DFT (PBEsol) run on Co₆FeNi₂ (space group Immm) finished: electronic density of states near the Fermi level (within about 0.2 eV) = 1.126 states/eV per atom, spin polarisation near the Fermi level = -69.75 %, GH = 104.4 GPa, Young's modulus (Voigt–Reuss–Hill average) = 272.7 GPa, largest single-site spin moment (m_max) = 2.464 Bohr magnetons, ν_VRH = 0.306